Calculated properties

Within PET-MAD-S 1.6 (machine-learned potential), hexagonal LaRh2Zn3 [P6/mmm] is found to have an elastic constant C44 of 59.20 GPa, a Poisson's ratio (Hill) of 0.355, a longitudinal sound speed in the polycrystalline material of 4.158 km s⁻¹, a shear sound speed (polycrystalline) of 1.972 km s⁻¹ and a θD from the mean sound velocity of 255.1 K.
trigonal HfTi3Al2 [P-3m1] was studied in MACE-MPA-0 (machine-learned potential), where its elastic constant C44 equals 77.51 GPa, its Poisson's ratio (Hill) equals 0.250, its longitudinal sound speed in the polycrystalline material equals 6.416 km s⁻¹, its shear sound speed (polycrystalline) equals 3.704 km s⁻¹ and its θD from the mean sound velocity equals 473.0 K.
tetragonal MgZr2Al [P4/mmm] was studied in SevenNet-l3i5 (machine-learned potential), where its elastic constant C44 equals 59.94 GPa, its Poisson's ratio (Hill) equals 0.365, its longitudinal sound speed in the polycrystalline material equals 4.939 km s⁻¹, its shear sound speed (polycrystalline) equals 2.275 km s⁻¹ and its θD from the mean sound velocity equals 278.2 K.
Within PET-OMAD-S (machine-learned potential), rhombohedral Cd3ZnS3Te [R3m] is found to have an elastic constant C44 of 16.64 GPa, a Poisson's ratio (Hill) of 0.353, a longitudinal sound speed in the polycrystalline material of 3.988 km s⁻¹, a shear sound speed (polycrystalline) of 1.901 km s⁻¹ and a θD from the mean sound velocity of 216.7 K.
Within SevenNet-l3i5 (machine-learned potential), hexagonal CrSn2 [P6222] (remark: not the ground state) is found to have an elastic constant C44 of 11.49 GPa, a Poisson's ratio (Hill) of 0.363, a longitudinal sound speed in the polycrystalline material of 3.085 km s⁻¹, a shear sound speed (polycrystalline) of 1.429 km s⁻¹ and a θD from the mean sound velocity of 174.0 K.
Within DFT (PBEsol), hexagonal CaAuP [P63/mmc] is found to have an elastic constant C44 of 31.42 GPa, a Poisson's ratio (Hill) of 0.289, a longitudinal sound speed in the polycrystalline material of 4.192 km s⁻¹, a shear sound speed (polycrystalline) of 2.285 km s⁻¹ and a θD from the mean sound velocity of 278.3 K.
Within HSE06 hybrid DFT, tetragonal Rb2In2PbSn [P4mm] is found to have an elastic constant C44 of 6.64 GPa, a Poisson's ratio (Hill) of 0.275, a longitudinal sound speed in the polycrystalline material of 2.330 km s⁻¹, a shear sound speed (polycrystalline) of 1.299 km s⁻¹ and a θD from the mean sound velocity of 129.2 K.
hexagonal ZrZnIn [P63/mmc] was studied in PET-OMAD-S (machine-learned potential) (remark: doubtful: the cell is unstable against strain in DFT), where its elastic constant C44 equals 23.46 GPa and its Poisson's ratio (Hill) equals 0.433.